Computed values

compound  system  functional  remark  E_CBM(InAs) − ε(+1/0) [eV]  E(+1/0) − E_V, with E_V of amorphous HfO2 [eV]  energy from the +1/0 transition level up to the amorphous HfO2 CBM [eV]  E_CBM(InAs) − ε(+1/-1) [eV]
In dangling bond with two As and one O back bonds near the interface between HfO2 and In-terminated InAs(001)  0.2 Å into the InAs from interface 1, the upper cation-terminated (001) face of InAs against HfO2  HSE06  one site in one model; one charge is only metastable; this method failed its lab check on Si and SiC  -0.76  3.47  2.09  -0.75